First-principles data

crystal	space group	system	theory	result
trigonal V2Hf3Se8Te2	P3m1	-	DFT (LDA)	density of states N(E) averaged over approximately EF ± 0.4 eV 0.527 states/eV per atom; spin polarisation of the electronic states near the Fermi level 44.99 %; maximum site-projected spin moment 1.196 μ_B
Ag2CuIn	P3m1	at 6 GPa	DFT-r2SCAN	density of states N(E) averaged over approximately EF ± 0.4 eV 0.279 states/eV per atom